First-principles data

YCo2Sb2 (I4/mmm, No. 139) | r²SCAN | V_zz at the Y nucleus -1.67 ×10²¹ V/m² | yttrium electric field gradient (EFG) asymmetry parameter 0.00 | V_zz at the Co nucleus -3.26 ×10²¹ V/m² | cobalt electric field gradient (EFG) asymmetry parameter 0.00 | unsigned quadrupole coupling constant (QCC) of Co 33.2 MHz | highest Co NQR frequency 7.10 MHz
La2FePdSi4 (Amm2, No. 38) | r²SCAN | V_zz at the Fe nucleus 2.21 ×10²¹ V/m² | iron electric field gradient (EFG) asymmetry parameter 0.81 | V_zz at the Pd nucleus 1.24 ×10²¹ V/m² | palladium electric field gradient (EFG) asymmetry parameter 0.04 | unsigned quadrupole coupling constant (QCC) of Pd 19.8 MHz | highest Pd NQR frequency 5.94 MHz
NiAuSn2 (Pmmn) | r²SCAN | V_zz at the Ni nucleus 1.50 ×10²¹ V/m² | nickel electric field gradient (EFG) asymmetry parameter 0.81 | unsigned quadrupole coupling constant (QCC) of Ni 5.89 MHz | highest Ni NQR frequency 3.25 MHz
Sr3Au3Ge2 (Cmcm, No. 63) | r²SCAN | V_zz at the Ge nucleus -8.23 ×10²¹ V/m² | germanium electric field gradient (EFG) asymmetry parameter 0.77 | unsigned quadrupole coupling constant (QCC) of Ge 39.0 MHz | highest Ge NQR frequency 6.17 MHz
Rb2MnP4O12 (P21/c) | r2SCAN+U | V_zz at the Mn nucleus 1.22 ×10²¹ V/m² | manganese electric field gradient (EFG) asymmetry parameter 0.50 | unsigned quadrupole coupling constant (QCC) of Mn 9.74 MHz | highest Mn NQR frequency 2.80 MHz
Ba2Pd2Ag (Immm, No. 71) | r²SCAN | V_zz at the Ba nucleus 7.98 ×10²¹ V/m² | barium electric field gradient (EFG) asymmetry parameter 0.55 | unsigned quadrupole coupling constant (QCC) of Ba 45.6 MHz | highest Ba NQR frequency 23.9 MHz | V_zz at the Pd nucleus 13.1 ×10²¹ V/m² | palladium electric field gradient (EFG) asymmetry parameter 0.62
PbCuF4 (I4/mcm, No. 140) | r2SCAN+U | V_zz at the Pb nucleus 4.30 ×10²¹ V/m² | lead electric field gradient (EFG) asymmetry parameter 0.00 | V_zz at the Cu nucleus -14.9 ×10²¹ V/m² | copper electric field gradient (EFG) asymmetry parameter 0.05 | unsigned quadrupole coupling constant (QCC) of Cu 79.4 MHz | highest Cu NQR frequency 39.7 MHz
KNbI3Cl3 (R3m, No. 160) | r2SCAN+rVV10 | V_zz at the Cl nucleus 7.53 ×10²¹ V/m² | chlorine electric field gradient (EFG) asymmetry parameter 0.37 | unsigned quadrupole coupling constant (QCC) of Cl 14.9 MHz | highest Cl NQR frequency 7.61 MHz
Sc3AlO6 (R-3, No. 148) | r²SCAN | V_zz at the Sc nucleus -3.11 ×10²¹ V/m² | scandium electric field gradient (EFG) asymmetry parameter 0.37 | unsigned quadrupole coupling constant (QCC) of Sc 16.6 MHz | highest Sc NQR frequency 3.50 MHz
RbBa2OsO6 (P21/c) | r²SCAN | V_zz at the Rb nucleus -3.62 ×10²¹ V/m² | rubidium electric field gradient (EFG) asymmetry parameter 0.86 | unsigned quadrupole coupling constant (QCC) of Rb 11.7 MHz | highest Rb NQR frequency 6.52 MHz | V_zz at the Ba nucleus -9.86 ×10²¹ V/m² | barium electric field gradient (EFG) asymmetry parameter 0.86
WMo2Se6 (P3m1) | r2SCAN+rVV10 | V_zz at the W nucleus -17.4 ×10²¹ V/m² | tungsten electric field gradient (EFG) asymmetry parameter 0.00
Cu3Au-type MnPt3 | r²SCAN | V_zz at the Mn nucleus 0.00 ×10²¹ V/m²
NiPt3Sn (Pnma, No. 62) | r²SCAN | V_zz at the Ni nucleus 5.73 ×10²¹ V/m² | nickel electric field gradient (EFG) asymmetry parameter 0.25 | unsigned quadrupole coupling constant (QCC) of Ni 22.4 MHz | highest Ni NQR frequency 11.3 MHz | V_zz at the Sn nucleus -5.07 ×10²¹ V/m² | tin electric field gradient (EFG) asymmetry parameter 0.22
Ba2SmNbO6 (Fm-3m, No. 225) | r²SCAN | V_zz at the Ba nucleus 0.00 ×10²¹ V/m² | V_zz at the Sm nucleus 0.00 ×10²¹ V/m² | V_zz at the Nb nucleus 0.00 ×10²¹ V/m² | V_zz at the O nucleus -1.72 ×10²¹ V/m² | oxygen electric field gradient (EFG) asymmetry parameter 0.00 | unsigned quadrupole coupling constant (QCC) of O 1.06 MHz
BaMn2C2 (I4/mmm, No. 139) | r²SCAN | V_zz at the Ba nucleus -16.2 ×10²¹ V/m² | barium electric field gradient (EFG) asymmetry parameter 0.00 | unsigned quadrupole coupling constant (QCC) of Ba 92.6 MHz | highest Ba NQR frequency 46.3 MHz | V_zz at the Mn nucleus 8.84 ×10²¹ V/m² | manganese electric field gradient (EFG) asymmetry parameter 0.00
CsNa2VO4 (I-42m) | r²SCAN | V_zz at the Cs nucleus -2.96 ×10²¹ V/m² | cesium electric field gradient (EFG) asymmetry parameter 0.00 | unsigned quadrupole coupling constant (QCC) of Cs 0.245 MHz | highest Cs NQR frequency 0.053 MHz | V_zz at the Na nucleus 1.60 ×10²¹ V/m² | sodium electric field gradient (EFG) asymmetry parameter 0.00
BaCu2Si (Pmmn) | r²SCAN | V_zz at the Ba nucleus -12.2 ×10²¹ V/m² | barium electric field gradient (EFG) asymmetry parameter 0.01 | unsigned quadrupole coupling constant (QCC) of Ba 69.6 MHz | highest Ba NQR frequency 34.8 MHz | V_zz at the Cu nucleus 8.00 ×10²¹ V/m² | copper electric field gradient (EFG) asymmetry parameter 0.09
BaMgCdBr6 (P-31c) | r2SCAN+rVV10 | V_zz at the Ba nucleus -1.94 ×10²¹ V/m² | barium electric field gradient (EFG) asymmetry parameter 0.00 | unsigned quadrupole coupling constant (QCC) of Ba 11.1 MHz | highest Ba NQR frequency 5.53 MHz | V_zz at the Mg nucleus -0.056 ×10²¹ V/m² | magnesium electric field gradient (EFG) asymmetry parameter 0.00
Sc2Zn5In (Cmcm, No. 63) | r²SCAN | V_zz at the In nucleus 2.94 ×10²¹ V/m² | indium electric field gradient (EFG) asymmetry parameter 0.73 | unsigned quadrupole coupling constant (QCC) of In 54.9 MHz | highest In NQR frequency 8.74 MHz
Pa(HPO3)2 (P-3m1, No. 164) | r2SCAN+rVV10 | V_zz at the O nucleus 8.32 ×10²¹ V/m² | oxygen electric field gradient (EFG) asymmetry parameter 0.08 | unsigned quadrupole coupling constant (QCC) of O 5.15 MHz | highest O NQR frequency 1.54 MHz
MgPd5Sb (P4/mmm) | r²SCAN | V_zz at the Mg nucleus -0.08 ×10²¹ V/m² | magnesium electric field gradient (EFG) asymmetry parameter 0.00 | unsigned quadrupole coupling constant (QCC) of Mg 0.400 MHz | highest Mg NQR frequency 0.120 MHz | V_zz at the Sb nucleus -3.76 ×10²¹ V/m² | antimony electric field gradient (EFG) asymmetry parameter 0.00
C6H12N5NaO5 (P-1, No. 2) | r2SCAN+rVV10 | V_zz at the Na nucleus -0.43 ×10²¹ V/m² | sodium electric field gradient (EFG) asymmetry parameter 0.34 | unsigned quadrupole coupling constant (QCC) of Na 1.09 MHz | highest Na NQR frequency 0.557 MHz
La3GeSb (Cmcm, No. 63) | r2SCAN+rVV10 | V_zz at the Ge nucleus 5.33 ×10²¹ V/m² | germanium electric field gradient (EFG) asymmetry parameter 0.05 | unsigned quadrupole coupling constant (QCC) of Ge 25.3 MHz | highest Ge NQR frequency 4.21 MHz | V_zz at the Sb nucleus -7.84 ×10²¹ V/m² | antimony electric field gradient (EFG) asymmetry parameter 0.52
SrCu3Ru4O12 (Im-3, No. 204) | r²SCAN | V_zz at the Sr nucleus 0.00 ×10²¹ V/m² | V_zz at the Cu nucleus -7.29 ×10²¹ V/m² | copper electric field gradient (EFG) asymmetry parameter 0.20 | unsigned quadrupole coupling constant (QCC) of Cu 38.8 MHz | highest Cu NQR frequency 19.5 MHz | V_zz at the Ru nucleus 0.24 ×10²¹ V/m²